ωB97M-V//ωB97X-D3(BJ) predicts that the gas-phase dissociation Hf(OiPr)4 → Hf(OiPr)3 + OiPr (remark: not checked against measurements) has a bond dissociation energy at 0 K of 5.22 eV.
rev-vdW-DF2 predicts that the reaction Ni(dmap)2(g) + H2(g) → Ni(s) + 2 CH3CHCHN(CH3)CH3(g) + 2 H2O(g) (dmap: 1-dimethylamino-2-propoxide) (remark: this method missed its lab check, putting depositions too far uphill) has an electronic reaction energy of 0.17 eV, a reaction free energy with each gas at 1 bar (200 °C) of -1.96 eV, a reaction free energy with each gas at 1 bar (300 °C) of -2.40 eV and a reaction free energy with each gas at 1 bar (400 °C) of -2.83 eV.
r2SCAN+rVV10 predicts that the etch step (*Si)2(*SiF)SiF + H(g) → (*Si)(*SiF)SiHF + *Si• (H• breaking the Si-Si back bond) on (2×1)-reconstructed Si(100) carrying one F on every dimer atom (1.18 nm² cell) (remark: this method missed its lab check on barriers; no saddle was found; semilocal DFT tends to lower or remove radicals' barriers) has an activation barrier (from the start of the path) of 0.00 eV.
DFT-PBEsol gives a substitutional Ni impurity at the Si site (Ni<sub>Si</sub>) in CoSi in P2<sub>1</sub>3, No. 198 (remark: it's magnetic in only some functionals) a local magnetic moment of the Ni defect atom along the cell's of 0.00 μB.